Simulation summary

Ba3BiBr3 (space group Pm-3m) / r²SCAN+rVV10 / CBM effective mass 0.49 mₑ
Sn₂HgCa₃Ba₃ (space group P6̄2m) / GGA-PBE / net spin moment 0.0 μB per atom
ordered Rb₀.₅Li₀.₅HgSb (space group P3̄m1) / HSE06 hybrid DFT / theoretical band gap Eg 0.0 eV
AlMgSbTe (space group R3m) / r²SCAN+rVV10 / enthalpy of formation -0.6 eV/atom
CdBi₂GeO₆ (space group Cc) / HSE06 hybrid DFT / theoretical band gap Eg 4.1 eV
RuTcTi₂ (space group P4/mmm) / r2SCAN meta-GGA / enthalpy of formation -0.7 eV/atom
CuKTe (space group P6₃/mmc), temperature: 300 / Boltzmann equation in PET-MAD, on a structure that the potential relaxed and DFT didn't / wave-like tunneling fraction of κL at room temperature from the Boltzmann transport equation with a machine learning potential 3 % / relative contribution of four-phonon processes to the scattering of heat-carrying modes at room temperature, from the Boltzmann transport equation with a machine-learned potential 14 % / phonon mean-free-path at a normalised accumulated thermal conductivity of 0.5 at room temperature (Peierls–Boltzmann equation, ML interatomic potential) 21.7 nm
Lu4Ir2Sb3 (space group P-3m1) / r2SCAN meta-GGA (remark: the magnetic order is undecided) / maximum on-site magnetic moment 0.33 μB / spontaneous magnetization 0.04 T / magnitude of the spin polarization at the Fermi level 39 % / energy by which FM order is favored over the best competing order 0.0 meV per magnetic atom
Ba₂BH₄As (space group R3m) / the Bethe-Salpeter equation (on r²SCAN's bands) / lowest singlet exciton binding energy from the Bethe–Salpeter equation 0.249 eV / E(first bright exciton) − E(S1) 5 meV / total oscillator strength density of the lowest-lying bright exciton 0.48 per nm³ / exciton singlet–triplet splitting 38.5 meV
AlLiF₄ (space group Cmc2₁) / r2SCAN meta-GGA / enthalpy of formation -3.6 eV/atom
TcScK₂O₆ (space group Fm3̄m) / r²SCAN, of the electrons alone, at long wavelengths / refractive index n 2.472 / optical anisotropy Δn 0.000
Pd₃Cs₂H₂ (space group R3̄m) / r2SCAN meta-GGA / enthalpy of formation -0.2 eV/atom